Simulation summary

Within RPBE, a Si DB backed by three O atoms near the Si₀.₅Ge₀.₅(001)/SiO₂ interface, Si₀.₅Ge₀.₅ strained to Si (3.6 Å into the amorphous SiO2 from interface 2, total charge 0, reaction: Si-H + HF → Si-F + H2) (remark: one path at one site in one model; the reactants have a lower arrangement; not checked against measurements) is found to have an initial-state energy relative to the isolated neutral passivated site and gas-phase HF of 0.56 eV.